Calculated properties

Ba3VO5 (space group I4/mcm, tetragonal) / PBEsol+DMFT at 600 K / magnetic-ion share of the DMFT DOS at the gap edge where that share is smaller (0 if gapless or if a wide band sets the gap) 74 %
TlFeO3 (space group Pnma) / r2SCAN+U / maximum magnetic moment on an individual atom 3.96 μ_B / spontaneous magnetization 0.00 T / magnetic energy difference ΔE = E_other − E_FM (lowest-energy other order) -189 meV per magnetic atom
pyrochlore cadmium pyroniobate / r²SCAN / crystallographic density D_x 6.19 g/cm³ / formation energy ΔE_cp relative to the most competing phases 13 meV atom⁻¹ / cohesion energy 5.52 eV per atom; vs experimental value: density 6.28 g/cm³ (cubic, 298 K)
Li3SbO4 (lithium orthoantimonate) (space group P2/c, monoclinic) / r²SCAN / incompressibility 98 GPa
ThB4 (space group P4/mbm) / r²SCAN / incompressibility 204 GPa
NdCr4Al8 (space group I4/mmm, tetragonal) / r²SCAN (remark: 4f moments left out) / maximum magnetic moment on an individual atom 2.97 μ_B / spontaneous magnetization 0.00 T / abs(P(E_F)) 0.00 % / magnetic energy difference ΔE = E_other − E_FM (lowest-energy other order) -407 meV per magnetic atom
NdCoSi3 (space group I4mm, tetragonal) / r2SCAN, at 300 K with vibrations / equilibrium volume at room temperature (r2SCAN + phonons) 16.42 Å3/atom
Mg2In (space group P-62m, hexagonal) / r²SCAN / energy release (−ΔE) on reactive uptake of N2 4.25 eV per molecule / first-step N2 uptake by mass 5.7 %
inverse spinel nickel ferrite (space group Imma, orthorhombic) / r2SCAN+U, by a search for non-collinear orders / total magnetic moment allowing for noncollinear order 2.00 μB per formula unit
Co21Ge2B6 (space group Fm-3m) / r²SCAN / magnetic moment 0.9 μB per atom; vs experimental value: saturation moment per atom 0.406 μB (Cr23C6 type)
SiO2 (silica) (space group C2/m, monoclinic), (001) face / r²SCAN / specific surface energy 0.8 J/m2; vs experimental value: SiO2 (amorphous): mean surface energy 0.26 J/m² (296 K, total surface energy, anhydrous, heat of solution)
ScSeS (space group Pnma, orthorhombic), (101) face / r2SCAN+rVV10 / specific surface energy 0.6 J/m2
TaCo2Al5 (space group I4/mmm, tetragonal), (114) face, ISPIN = 1 / r²SCAN / specific surface energy 2.0 J/m2
CaCu3Ti4O12 (space group Im-3) / r²SCAN / crystallographic density D_x 5.06 g/cm³ / formation energy ΔE_cp relative to the most competing phases 11 meV atom⁻¹ / cohesion energy 5.91 eV per atom
HfMnSi (space group Pnma, orthorhombic) / r²SCAN / volume 16 Å3/atom
Sc6AsTe2 (space group P-62m), no spin / r²SCAN / incompressibility 82 GPa
YCoW2O8 (space group P-1, triclinic) / r2SCAN+U / crystallographic density D_x 7.64 g/cm³ / formation energy ΔE_cp relative to the most competing phases 8 meV atom⁻¹
Cu2CdGeTe2Se2 (space group Fmm2, orthorhombic), (113) face / r²SCAN / specific surface energy 0.4 J/m2
CoTeO4 (space group P21/c, monoclinic), (10-1) face / r²SCAN / specific surface energy 1.1 J/m2
Cs2PtH6 (space group Fm-3m, cubic) / r²SCAN / shear modulus G 5 GPa / Young's modulus E 14 GPa
orthorhombic calcium chloride (space group Pnnm, orthorhombic) / diffusion Monte Carlo on cohesion (with LDA's fixed nodes, against r2SCAN) / DMC correction to the cohesive energy 0.01 eV per atom
TiAl2 (space group Cmmm) / PBEsol+DMFT at 600 K with a fixed double counting, paramagnetic / DMFT-calculated electronic gap of the paramagnet 0.0 eV / DMFT mass enhancement 1/Z 1.18 / γ per formula unit (DMFT) 3.2 mJ/(mol K²) / instantaneous local moment from dynamical mean-field theory 1.654 μ_B / long-time μ_loc (DMFT) 0.13 μ_B
Mn2Al (space group I4/mmm) / PBEsol+DMFT at 600 K with a fixed double counting, paramagnetic / DMFT-calculated electronic gap of the paramagnet 0.0 eV / maximum DMFT instantaneous local moment √⟨m_z²⟩ 3.08 μ_B / long-time μ_loc (DMFT) 2.65 μ_B
MgCd3S4 (space group P-43m) / r2SCAN+rVV10 / magnetic moment 0.0 μB per atom
LiFe2Rh3O8 (space group R3m) / derived from the RPA on the spins' coupling (on r2SCAN+U's orbitals) / RPA stabilisation of the most favourable antiparallel state with respect to the ferromagnet 78 meV per magnetic atom
CaSb4Te7 (space group P-3m1, trigonal) / r²SCAN / crystallographic density D_x 5.77 g/cm³ / formation energy ΔE_cp relative to the most competing phases 19 meV atom⁻¹ / cohesion energy 2.75 eV per atom
rock-salt barium sulfide (space group Fm-3m, cubic) / AFQMC on cohesion (with the RPA's size correction) / atomisation energy per atom calculated with AFQMC 4.898 eV per atom / relative correlation contribution to the cohesive energy 28 %; vs experimental value: cohesive energy 217.6 kcal/mol (experimental atomization energy per formula unit)
Sr3Ga3N5 (space group P-1, triclinic) / HSE06 / calculated band-gap energy 2.5 eV
cryolite-type Na3ScCl6 / r2SCAN+rVV10 / volume 23 Å3/atom
Rb3Mn2F7 (space group I4/mmm, tetragonal) / r2SCAN+U / calculated smallest direct gap 4.19 eV
GaOF (space group P41212, tetragonal) / r²SCAN / incompressibility 93 GPa
Ag2GeTeS2 (space group Cc) / r²SCAN / incompressibility 49 GPa